DFT results

According to DFT (r2SCAN), PdCr6S8 (space group R-3, no. 148) has a ΔHf of -0.81 eV per atom.
At the DFT (r2SCAN) level, EuRu4B4 (space group I41/acd, no. 142) shows a ΔHf of -0.40 eV per atom.
At the r2SCAN+rVV10 level, C10H10F4N3NbO (space group Cc, no. 9) shows a ΔHf of -0.73 eV per atom.
At the r2SCAN+rVV10 level, MgH4S2I2 (space group Cmm2, no. 35) shows a ΔHf of -0.55 eV per atom.